We ran r2SCAN on the Al-B pair (Al on Mo's site and interstitial B) in Mo (Im-3m) (108-site supercell, 1.96 Å apart, sharing 4 host neighbours, B beside 5 Mo) and found that its change in the relaxation volume on pairing is -1.8 Å³, its largest displacement of a host atom is 0.40 Å, its Bader charge of Al is 1.59 e, its shortest Al-Mo distance is 2.61 Å, its displacement of Al off the lattice site is 0.40 Å and its Bader charge of B is -1.46 e.